1. Ti4GaC2Bi (P-6m2, #187): r2SCAN meta-GGA orbital-resolved DOS at EF for Ti 3d (eV⁻¹ per Ti atom) 0.61, orbital-resolved DOS at EF for Ga 4s (eV⁻¹ per Ga atom) 0.020, orbital-resolved DOS at EF for Ga 4p (eV⁻¹ per Ga atom) 0.15, orbital-resolved DOS at EF for C 2p (eV⁻¹ per C atom) 0.037, orbital-resolved DOS at EF for Bi 6s (eV⁻¹ per Bi atom) 0.028, orbital-resolved DOS at EF for Bi 6p (eV⁻¹ per Bi atom) 0.31
2. PrYNBr3 (C2/m): HSE06 hybrid DFT (remark: 4f levels left out) computed electronic band gap 2.79 eV
3. C20H28MnNa2O26 (C2/m, #12): r²SCAN+U+rVV10 number of electrons in occupied 2p states per O atom 4.8, occupied O 2p band center relative to the valence band maximum -4.57 eV
4. Ca5In2Ga2 (Cmce, #64): r2SCAN meta-GGA mean atoms-in-molecules (AIM) basin volume for Ca 16.6 Å3, mean atoms-in-molecules (AIM) basin volume for In 50.9 Å3, mean atoms-in-molecules (AIM) basin volume for Ga 39.8 Å3
5. Tl3YSb2S6 (C2/m, #12), antimony-121 Mössbauer spectra: r²SCAN+rVV10 isomer shift at Sb nuclei (InSb standard) -8.53 mm/s, electric quadrupole interaction parameter eQV_zz for antimony 0.32 mm/s, Sb-site Vzz -0.74 ×10²¹ V/m², asymmetry parameter of the electric field gradient at Sb 0.17
6. Sc2Fe3Ga4 (Fmmm): r2SCAN meta-GGA (remark: metallic, and in good metals electrons carry most of the heat) bulk/shear modulus ratio 2.25, speed of sound (longitudinal) 5.11 km/s, vt 2.70 km/s, average speed of sound 3.02 km/s, Debye temperature 361 K, minimum lattice thermal conductivity κ_min 0.94 W/mK
7. 3R-tantalum disulfide: r2SCAN meta-GGA mean combined spin moment of each Ta atom and the polarization it induces 1.08 μB
8. Mg2FeRuAs2 (C2/m): r2SCAN meta-GGA DOS at the Fermi level 0.45 per eV per atom